Simulation summary

Ca2AlBiO6 in P21/c by LDA (remark: doubtful) → harmonic average of the effective mass of holes over crystal directions 3.231 m_0
AgCuIn2Te4 in I-42m, (100) surface, t_film = 9.5 Å by LDA → calculated Eg 0.20 eV
Ti3TaC2 in R-3m by HSE → density of states within about 0.4 eV of the Fermi energy 0.522 states/eV per atom
tetragonal triuranium silicide, Ge_Si defect, with 25% germanium by r²SCAN → density of states within about 0.4 eV of the Fermi energy 1.933 states/eV per atom